Computed values

When Pm-3m PrCd(100) on R-3m CdCl2(0001) is calculated with r2SCAN+rVV10 (remark: this method failed a lab check: work of separation), the work of separation (WoS) is 1.60 J/m². When Fm-3m NiSi2(110) on I-42d AgAlTe2(101) is calculated with r2SCAN+rVV10 with HSE06 band edges (remark: this method failed a lab check: a barrier's change between two metals on one substrate), the barrier height Φ_Bn is 1.11 eV and the barrier height Φ_Bp is 0.851 eV. We ran r2SCAN+rVV10 with HSE06 band edges on Fm-3m Ag(111) on P63/mmc K3As(0001) (remark: this method failed a lab check: a barrier's change between two metals on one substrate) and found that its barrier height Φ_Bn is -0.267 eV and its barrier height Φ_Bp is 0.996 eV. We ran r2SCAN on SrInGe (space group P4/nmm, No. 129) and found that its E_form is -0.40 eV atom⁻¹. When cubic K2SiF6(110)/cubic Cu3VS4(110) is calculated with r2SCAN+rVV10, the work of separation (WoS) is 0.588 J/m², the minimum interfacial distance is 2.02 Å and the interface dipole potential step ΔV is -0.399 eV. We ran r2SCAN with HSE06 band edges on V5Si3 on a Ge(001) substrate and found that its barrier height Φ_Bn is 0.565 eV and its barrier height Φ_Bp is 0.0872 eV. When single-layer ZrSe2 on an Os(10-10) electrode is calculated with r2SCAN+rVV10 with HSE06 band edges (remark: this method failed a lab check: a barrier's change between two contacts, against spectra), the barrier height Φ_Bn is 0.362 eV and the barrier height Φ_Bp is 0.680 eV. When InAlTe3 (space group Cc, No. 9) is calculated with HSE06 with spin-orbit coupling where it matters, at 300 K, the n-type DOS effective mass m_d* at the HSE06 level is 0.54 m₀. We ran r2SCAN+rVV10 on cubic TiC(100)/tetragonal CdZnTe2(112) [zincblende (110)] (remark: this method failed a lab check: work of separation) and found that its work of separation (WoS) is 0.544 J/m². We ran r2SCAN+rVV10 on tetragonal FePd(100)/rhombohedral Th3N4(0001) and found that its minimum interfacial distance is 1.99 Å and its interface dipole potential step ΔV is 1.16 eV. When the GaP0.6875As0.3125–Ga0.25Al0.75P heterointerface, pseudomorphic on AlAs0.125P0.875(001) is calculated with HSE06+SOC, the conduction band lineup (Ga0.25Al0.75P measured from GaP0.6875As0.3125) is -0.518 eV, the valence band lineup (GaP0.6875As0.3125 measured from Ga0.25Al0.75P) is 0.648 eV, the theoretical band gap E_g of GaP0.6875As0.3125 is 2.05 eV and the theoretical band gap E_g of Ga0.25Al0.75P is 2.18 eV. When Fm-3m PbTe(100) on I4/mmm CaO2(001) is calculated with r2SCAN+rVV10 with HSE06 band edges, the valence band lineup (PbTe measured from CaO2) is 1.80 eV and the conduction band lineup (PbTe measured from CaO2) is -2.93 eV. When NaCl-type InTe(111)/M'-type GdTaO4(001) is calculated with r2SCAN+rVV10 (remark: this method failed a lab check: work of separation), the work of separation (WoS) is 0.478 J/m². We ran r2SCAN+rVV10 with HSE06 band edges on P-3m1 Mg3Nb6O11(11-20) on F-43m ZnTe(110) and found that its valence band lineup (Mg3Nb6O11 measured from ZnTe) is 0.678 eV and its conduction band lineup (Mg3Nb6O11 measured from ZnTe) is -0.174 eV. We ran r2SCAN+rVV10 on hexagonal NiSb(10-11)/cubic TiC(100) and found that its work of separation (WoS) is 2.19 J/m², its minimum interfacial distance is 1.87 Å and its work function difference (NiSb minus TiC) is -0.122 eV. When monolayer TiS3 on 1T-TaSe2 is calculated with r2SCAN+rVV10 with HSE06 band edges (remark: this method failed a lab check: a barrier's change between two contacts, against spectra), the barrier height Φ_Bn is 0.428 eV and the barrier height Φ_Bp is 0.687 eV. When hexagonal MoC(10-10)/cubic NbN(100) is calculated with r2SCAN+rVV10, the work of separation (WoS) is 3.78 J/m², the minimum interfacial distance is 2.00 Å and the work function difference (MoC minus NbN) is 2.46 eV. When the cubic PbTe(100)/monoclinic La2SiO5(010) heterojunction is calculated with r2SCAN+rVV10 with HSE06 band edges, the valence band lineup (PbTe measured from La2SiO5) is 2.56 eV and the conduction band lineup (PbTe measured from La2SiO5) is -3.29 eV. We ran r2SCAN+rVV10 with HSE06 band edges on Ir(111) in contact with Y2Si2O7(110) and found that its barrier height Φ_Bn is 3.03 eV. When the Ga0.625Al0.375N–Ga0.75Al0.25N heterointerface, pseudomorphic on GaN(0001) is calculated with HSE06+SOC (remark: this method failed a lab check: barrier for holes), the valence band lineup (Ga0.625Al0.375N measured from Ga0.75Al0.25N) is -0.0562 eV. When the SiO2(110) (I-42d)/tetragonal BaTe3(001) heterojunction is calculated with r2SCAN+rVV10 with HSE06 band edges, the valence band lineup (SiO2 measured from BaTe3) is -3.51 eV and the conduction band lineup (SiO2 measured from BaTe3) is 2.94 eV. When TiO2(100) (P4_2/mnm)/tetragonal NaMgAs(001) is calculated with r2SCAN+rVV10, the work of separation (WoS) is 0.636 J/m², the minimum interfacial distance is 2.21 Å and the interface dipole potential step ΔV is 2.20 eV. We ran r2SCAN+rVV10 on Fm-3m NaBr(100) on I4/mmm La2O2Te(103), fit 2 and found that its work of separation (WoS) is 0.520 J/m², its minimum interfacial distance is 2.35 Å and its interface dipole potential step ΔV is -0.172 eV. We ran r2SCAN+rVV10 with HSE06 band edges on the cubic BP(100)/trigonal Te(10-10) heterojunction and found that its valence band lineup (BP measured from Te) is -0.993 eV and its conduction band lineup (BP measured from Te) is 0.546 eV.